Simulation summary

Task: estimate the r²SCAN result for Ba<sub>2</sub>RhAgGa [P4/nmm].
Answer: width of hyperbolic range 0.00 eV and mean interband ε2 from 800 to 2500 nm 28